DFT results

Q: What does HSE06 hybrid DFT give for Li2Cd3O4 (R-3m, rhombohedral)?
A: The calculated least direct gap is 2.01 eV and the calculated band gap with spin-orbit coupling is 1.93 eV.

Task: estimate the HSE06 hybrid DFT result for RuAsTe (P21/c, monoclinic).
Answer: calculated least direct gap 1.86 eV

Task: estimate the HSE06 hybrid DFT result for GdYFe2O6 (Pmc21).
Answer: calculated least direct gap 3.63 eV and calculated band gap with spin-orbit coupling 3.63 eV

Task: estimate the HSE06 hybrid DFT result for La2HfSe5 (Pnma, orthorhombic).
Answer: calculated least direct gap 1.44 eV, density 7.13 g/cm³ and energy above competing phases -6 meV/atom

Q: What does HSE06 hybrid DFT give for AgIn3As2Se2 (P-4m2, tetragonal)?
A: The calculated least direct gap is 0.49 eV.

Task: estimate the HSE06+D3 result for Ag2InGaS4 (I-4, tetragonal).
Answer: calculated least direct gap 1.93 eV, calculated band gap with spin-orbit coupling 1.92 eV, density 4.92 g/cm³ and energy above competing phases 0 meV/atom

Task: estimate the HSE06 hybrid DFT result for MoAs2O6 (Aea2, orthorhombic).
Answer: calculated least direct gap 2.55 eV and calculated band gap with spin-orbit coupling 2.49 eV

Q: What does HSE06 hybrid DFT give for MgCr2F12 (R-3)?
A: The calculated least direct gap is 2.65 eV.

Task: estimate the r2SCAN+U result for K2Zn2Mo3O12 (P21/c, monoclinic).
Answer: calculated least direct gap 3.92 eV and calculated band gap with spin-orbit coupling 3.92 eV

Q: What does HSE06 hybrid DFT give for 2H-BaNiO3 (P63/mmc)?
A: The calculated least direct gap is 3.25 eV and the calculated band gap with spin-orbit coupling is 3.24 eV.

Q: What does HSE06 hybrid DFT give for YSc2N3 (P-3m1, trigonal)?
A: The calculated least direct gap is 1.77 eV and the calculated band gap with spin-orbit coupling is 0.90 eV.

Task: estimate the r2SCANh result for YScSe3 (Cmcm, orthorhombic).
Answer: calculated least direct gap 1.51 eV, density 5.21 g/cm³ and energy above competing phases 24 meV/atom